We ran transition-state theory on r²SCAN+rVV10 on the reaction Mo(C6H6)2 → C12H11Mo* + H* (by C-H scission) on clean copper (111) surface (A = 0.88 nm², P = 10 Pa) (remark: this method missed its lab check on sticking probabilities; a higher saddle may lie on the way) and found that its lg(A/s⁻¹) for the forward reaction of the adsorbed reactant, T = 250 °C is 13.1.
When the reaction [C4H9S]* + Mo(NMe2)4 → NMe2* + [C4H9S]Mo(NMe2)3 (Mo(NMe2)4 = tetrakis(dimethylamido)molybdenum) at a full inhibitor layer of butanethiol (bound by BuSH → C4H9S* + ½ H2; 6.1 per nm²) on clean tungsten (110) surface (A = 1.48 nm², P = 10 Pa) is calculated with transition-state theory on r²SCAN+rVV10 (remark: not checked against measurements; a structure isn't fully relaxed; an inhibitor lifts off the surface, over an unknown barrier; from a constrained structure, not a true saddle; its electronic state is in doubt; with estimated vibrations), the lg(A/s⁻¹) for the forward reaction of the adsorbed reactant, T = 250 °C is 8.6 and the log10 of the forward rate constant from the adsorbed state (s⁻¹) at 250 °C is -67.4.